{"compound": "pyrargyrite silver thioantimonite", "space_group": "No. 161", "method": "LDA", "remark": "doubtful: the gap is so narrow that the bands may be inverted", "CBM effective mass [m_e]": 0.43}
{"compound": "PbZnTe2", "system": "sheet, -0.5% biaxial strain in its plane", "method": "PET-MAD-S 1.6 (machine-learned potential)", "strain-induced change in total energy [meV atom⁻¹]": 0.432, "mean in-plane 2D stress (positive = tensile) [N/m]": -0.340}
{"compound": "Cd3N", "space_group": "No. 182", "method": "PBE", "volume [A^3/atom]": 19.0}
{"compound": "SnSiC2", "space_group": "No. 186", "system": "-2.4% (0001) biaxial strain", "method": "PBE+D3(BJ)", "computed minimum direct energy gap [eV]": 2.299}
{"compound": "CdS", "space_group": "P63mc", "method": "LAK", "computed electronic band gap [eV]": 1.76, "measured": "CdS (wurtzite, zincblende): band gap = 2.42 eV (300 K, direct)"}
{"compound": "YGaSc2In2N6", "space_group": "No. 5", "system": "under 2 GPa", "method": "GLLB-SC", "computed electronic band gap [eV]": 2.84}
{"compound": "La2YAlO6", "space_group": "No. 156", "method": "SCAN", "volume [A^3/atom]": 13.9}
{"compound": "PtNiGe", "space_group": "No. 6", "system": "+1.6% (010) biaxial strain", "method": "PET-OMat-S (machine-learned potential)", "volume [A^3/atom]": 14.5}
{"compound": "NiPSe3", "space_group": "R3", "system": "+1.5% biaxial strain in the (0001) plane, other dimensions held", "method": "rev-vdW-DF2", "remark": "doubtful: the gap is so narrow that the bands may be inverted", "CBM effective mass [m_e]": 0.65}
{"compound": "HfZrN2", "space_group": "P4/mmm", "system": "at 6 GPa", "method": "SevenNet-0 (machine-learned potential)", "volume [A^3/atom]": 11.7}
{"compound": "NiHfF6", "space_group": "Fm-3m", "method": "PET-OMat-S (machine-learned potential)", "bulk elastic modulus [GPa]": 87}
{"compound": "wurtzite silicon carbide", "system": "-1.5% uniaxial strain parallel to [11-20]", "method": "HSE06@PBE", "computed electronic band gap [eV]": 3.05, "measured": "unstrained SiC (2H, P63mc): band gap = 3.2 eV"}